Compound  Symmetry  System  Method  Energy difference ΔE with respect to the unstrained lattice [meV per atom]  Uniaxial tensile stress (negative in compression) [GPa]
monoclinic Sn3Ge2SiN8  No. 6  ε_[100] = +1.5%, uniaxial  PBE  1.210  1.949